Computed values

monoclinic K3DySc2Te6 (space group C2/m) by r2SCAN+rVV10 => distance to the next valence band 0.00 eV
monoclinic Pd8AuBi2 (space group C2/m) by r²SCAN => unscreened plasma energy of free electrons 3.66 eV, least unscreened plasma energy over polarisations 3.24 eV, plasmonic quality −ε1/ε2 at 633 nm 0.35, sunlight absorbed by an opaque piece 35 %, daylight through a 10 nm film 23 %, width of hyperbolic range 0.00 eV
rhombohedral K4CeHo3O8 (space group R-3m) by r2SCAN+U shifted to the HSE06 gap (remark: 4f levels left out) => theoretical onset above band gap 0.69 eV, onset of direct absorption at 10 per μm 6.32 eV, direct absorption at 589 nm 0.00 per μm, efficiency of an ideal solar cell 0.5 μm thick by direct absorption 5.2 %
orthorhombic ScZr2Bi (space group Cmcm) by r²SCAN => electrons per atom (filled shells, Bi 6p) 3.9, band centre from the Fermi level (filled shells, Bi 6p) -3.29 eV
LaYGeSe (space group R3m) by r2SCAN+rVV10 => field gradient Vzz (Ge) 0.49 ×10²¹ V/m², field gradient's asymmetry (Ge) 0.00, quadrupole coupling size (Ge) 2.30 MHz, highest NQR line (Ge) 0.383 MHz, field gradient Vzz (Se) -2.90 ×10²¹ V/m², field gradient's asymmetry (Se) 0.00
tetragonal Ba2Pt4BiSb3 (space group P-4m2) by r2SCAN+rVV10 => reflectance (450 nm) 36 %, reflectance (550 nm) 49 %, reflectance (633 nm) 53 %, reflectance (650 nm) 53 %
trigonal Li3AcP2 (space group P-3m1) by r²SCAN => nearest neighbours (Li–P) 2.57 Å, nearest neighbours (Li–Li) 2.66 Å, nearest neighbours (Ac–P) 3.14 Å
NiCo2Te6 (space group P-31m) by HSE06 => theoretical band gap 0.00 eV
orthorhombic Y12Co5Ag (space group Immm) by r²SCAN => states at the Fermi level 0.70 per eV per atom
Cs4Bi2MnCl12 (space group R-3m) by HSE06 => sizes of the largest moments within atomic spheres (Mn) 4.46 μB
orthorhombic Nb4RuIr3 (space group Pmmm) by r²SCAN => electrons per atom (filled shells, Nb 4d) 4.1, band centre from the Fermi level (filled shells, Nb 4d) -2.70 eV, electrons per atom (filled shells, Ru 4d) 7.3, band centre from the Fermi level (filled shells, Ru 4d) -2.47 eV, electrons per atom (filled shells, Ir 5d) 7.9, band centre from the Fermi level (filled shells, Ir 5d) -3.25 eV
monoclinic La2RuZn2 (space group C2/m) by r²SCAN => formation energy -0.34 eV/atom